According to r²SCAN, Sr3Rh2Au2Ge4 (Immm) has an ε_1 at 633 nm of -0.70 and an imaginary part of the dielectric function at 633 nm of 14.
At the r²SCAN level, MgPdPtIn (F-43m) shows an ε_1 at 633 nm of -8.4 and an imaginary part of the dielectric function at 633 nm of 5.5.
At the r²SCAN level, Zn4AuCuNi2 (R-3m) shows an ε_1 at 633 nm of -5.4 and an imaginary part of the dielectric function at 633 nm of 7.8.
According to r²SCAN, In5Ru2Y4 (P2/m) has an ε_1 at 633 nm of -7.2 and an imaginary part of the dielectric function at 633 nm of 15.